r²SCAN with HSE06 band edges gives zinc-site lithium in MgZnS2 [Pmc2_1] a unpaired electrons (charge +1) of 0.00, a unpaired electrons (charge 0) of 1 and a unpaired electrons (charge -1) of 0.00.

r²SCAN with HSE06 band edges predicts that the sodium vacancy in Na2Ca3B5O8(SO4)2(OH)2Cl [C2/c] (remark: further charges may be stable) has a unpaired electrons (charge 0) of 1 and a unpaired electrons (charge -1) of 0.00.

r²SCAN+rVV10 with HSE06 band edges gives magnesium-site lithium in Mg2CdTe3 [Cc] (on the 4a site, fractional coordinates 0.0, 0.25, 0.5) (remark: further charges may be stable) a unpaired electrons (charge 0) of 1 and a unpaired electrons (charge -1) of 0.00.

r²SCAN+rVV10 with HSE06 band edges gives the arsenic vacancy in In3AsSe3 [Cm] (remark: further charges may be stable) a unpaired electrons (charge 0) of 1 and a unpaired electrons (charge -1) of 0.00.

r²SCAN+rVV10 with HSE06 band edges predicts that Li on Cd's site in Cd3SeS2 [Fdd2] (site 16b at 0.01 0.42 0.51) (remark: further charges may be stable) has a unpaired electrons (charge 0) of 1 and a unpaired electrons (charge -1) of 0.00.

r²SCAN+rVV10 with HSE06 band edges predicts that indium-site europium in wurtzite indium monophosphide [P6_3mc] has a unpaired electrons (charge 0) of 6 and a unpaired electrons (charge -1) of 7.

r²SCAN with HSE06 band edges predicts that an oxygen-on-nitrogen antisite in Sr2O(CN2) [R-3m] has a unpaired electrons (charge +1) of 0.00, a unpaired electrons (charge -1) of 0.00 and a unpaired electrons (charge -2) of 1.

r²SCAN with HSE06 band edges predicts that oxygen-site fluorine in CaAlTaO5 [C2/c] (on the 4e position, fractional coordinates 0, 0.07, 0.25) (remark: further charges may be stable) has a unpaired electrons (charge +1) of 0.00 and a unpaired electrons (charge 0) of 1.

r²SCAN+rVV10 with HSE06 band edges gives oxygen-site chlorine in C7H7LiO4 [P2_1/c] (on the 4e position, fractional coordinates 0.07, 0.14, 0.79) (remark: further charges may be stable) a unpaired electrons (charge +1) of 0.00 and a unpaired electrons (charge 0) of 1.

r²SCAN with HSE06 band edges predicts that scandium-site magnesium in Y3ScO6 [R-3] (on the 3a site, fractional coordinates 0, 0, 0) has a unpaired electrons (charge +1) of 0.00, a unpaired electrons (charge 0) of 1 and a unpaired electrons (charge -1) of 0.00.

r²SCAN+rVV10 with HSE06 band edges gives cadmium-site vanadium in Cd3BeSe4 [P-43m] a unpaired electrons (charge +2) of 1, a unpaired electrons (charge +1) of 2 and a unpaired electrons (charge 0) of 3.

r²SCAN with HSE06 band edges gives a lithium-on-silicon antisite in NaLi3SiO4 [I4_1/a] a unpaired electrons (charge +2) of 1, a unpaired electrons (charge 0) of 1, a unpaired electrons (charge -1) of 0.00, a unpaired electrons (charge -2) of 1 and a unpaired electrons (charge -3) of 0.00.

r²SCAN with HSE06 band edges predicts that strontium-site lithium in Sr5CaAl2O8F2 [Fmm2] (Wyckoff position 8d at (0.17, 0, 0.34)) (remark: further charges may be stable) has a unpaired electrons (charge +3) of 0.00, a unpaired electrons (charge 0) of 1 and a unpaired electrons (charge -1) of 0.00.

r²SCAN with HSE06 band edges gives a hafnium-on-calcium antisite in Ca2Al2Hf2O9 [Pbcn] a unpaired electrons (charge +2) of 0.00, a unpaired electrons (charge +1) of 1, a unpaired electrons (charge 0) of 0.00, a unpaired electrons (charge -1) of 1 and a unpaired electrons (charge -2) of 0.00.

r²SCAN with HSE06 band edges predicts that lithium-site manganese in LiBa2ReN4 [P2_1/m] (remark: further charges may be stable) has a unpaired electrons (charge +3) of 3, a unpaired electrons (charge +2) of 4, a unpaired electrons (charge +1) of 5 and a unpaired electrons (charge 0) of 4.

r²SCAN with HSE06 band edges predicts that lead-site thallium in PbAs2O6 [P-31m] has a unpaired electrons (charge +1) of 0.00, a unpaired electrons (charge 0) of 1 and a unpaired electrons (charge -1) of 0.00.

r²SCAN with HSE06 band edges gives a silicon self-interstitial in lanthanum pyrosilicate (La2Si2O7) [P1] (remark: further charges may be stable) a unpaired electrons (charge +4) of 0.00, a unpaired electrons (charge +2) of 0.00, a unpaired electrons (charge +1) of 1 and a unpaired electrons (charge 0) of 0.00.

r²SCAN with HSE06 band edges predicts that an oxygen self-interstitial in M'-yttrium orthotantalate has a unpaired electrons (charge +2) of 0.00, a unpaired electrons (charge +1) of 1, a unpaired electrons (charge 0) of 0.00 and a unpaired electrons (charge -2) of 0.00.

r²SCAN with HSE06 band edges gives the bromine vacancy in K2(OH)Br [P2_1/m] a unpaired electrons (charge +1) of 0.00 and a unpaired electrons (charge 0) of 1.

r²SCAN with HSE06 band edges predicts that selenium-site nitrogen in AgCuHgSiSe4 [I-4] has a unpaired electrons (charge 0) of 1 and a unpaired electrons (charge -1) of 0.00.

r²SCAN with HSE06 band edges gives a boron self-interstitial in β-calcium tetraborate (remark: further charges may be stable) a unpaired electrons (charge +3) of 0.00, a unpaired electrons (charge +2) of 1 and a unpaired electrons (charge +1) of 0.00.

r²SCAN with HSE06 band edges predicts that a copper-on-strontium antisite in SrCu2GeS4 [P3_221] (remark: further charges may be stable) has a unpaired electrons (charge 0) of 1, a unpaired electrons (charge -1) of 0.00 and a unpaired electrons (charge -3) of 0.00.

r²SCAN with HSE06 band edges predicts that C on O's site in Ba3V2O8 [R-3m] (site 6c at 0 0 0.33) has a unpaired electrons (charge +4) of 0.00, a unpaired electrons (charge +3) of 1, a unpaired electrons (charge +2) of 0.00, a unpaired electrons (charge +1) of 1, a unpaired electrons (charge -1) of 1 and a unpaired electrons (charge -2) of 0.00.

r²SCAN with HSE06 band edges predicts that boron-site beryllium in Pb6B10O21 [P-1] (Wyckoff site 2i, x = 0.44, y = 0.57, z = 0.8) (remark: further charges may be stable) has a unpaired electrons (charge 0) of 1 and a unpaired electrons (charge -1) of 0.00.